Calculated properties

formula, system, theory, remark, "energy difference from the wurtzite phase, E − E_wurtzite [meV per formula unit]"
zinc-blende-type GaN alloyed with Sc at a cation fraction of 50%, "fully relaxed, single Ga24Sc24N48 SQS", LDA, not checked against measurements, 96.7